## SnSi2Ge3 (P3m1), neutral Sn vacancy (V_Sn), supercell size: 24 atoms, reference: pure elements
DFT-LDA results
remark: doubtful: it includes the strain energy of another functional's geometry
ΔEf: 2.01 eV

## alpha-LiAlO2 (R-3m), neutral H interstitial, 28-atom cell
PBE+D4 results
net spin magnetisation per cell: 1 μ_B
largest local magnetic moment (spin contribution): 0.850 μ_B

## TaVN2 (P-6)
vdW-DF-cx results
remark: doubtful: it includes the strain energy of another functional's geometry
E_form: -1.24 eV atom⁻¹

## Ti3CN2 (P-3m1), substitutional B impurity at the N site (B_N), 25% B doping
r2SCAN meta-GGA results
average DOS within approximately ±0.4 eV of the Fermi level: 0.332 states/eV per atom

## MoPt (Pmma)
PET-MAD-S 1.6 (machine-learned potential) results
average volume per atom: 15.1 Å³/atom

## L12 LaTl3 (Pm-3m)
DFT (PBEsol) results
computed energy gap: 0.00 eV
measured: band gap = 0 eV (AuCu3 type, a metal, no gap)

## SnPtS4 (C2/m), sheet, 1 layer
rev-vdW-DF2 results
electron affinity (EA): 5.09 eV

## Ag3Sb(100) slab (Pmmn), film 4.9 angstroms in thickness
r2SCAN+D4 results
remark: doubtful: it includes the strain energy of another functional's geometry
surface energy σ: 0.77 J/m²

## HfSnO4(110) slab (I4_1md), film 4.8 angstroms in thickness
r2SCAN meta-GGA results
computed energy gap: 2.94 eV

## Ti2Ag, (001) film, about 12 Å thick, with Zr for the outermost Ti
DFT (PBE) results
work function: 3.37 eV

## VNbO4(110) slab (I4_1md), film 9.4 angstroms in thickness
HSE06 hybrid DFT results
net magnetic moment μ: 0.33 μB per atom

## InAlO3 (Cm)
DFT-LDA results
average volume per atom: 11.1 Å³/atom